We ran HISS on a neutral Hg antisite on the Cd site (Hg<sub>Cd</sub>) (site 3 of 5) in cadmium mercury zinc sulfide (Cd<sub>5</sub>Hg<sub>2</sub>ZnS<sub>8</sub>) (space group P1) (32-atom simulation cell) and found that its theoretical widest gap near the Fermi level is 2.091 eV and its theoretical gap between filled and empty levels is 2.091 eV.
We ran hybrid DFT (HSE06) on Cu<sub>2</sub>Cs<sub>2</sub>SSe (space group Amm2) and found that its theoretical smallest direct gap is 2.763 eV.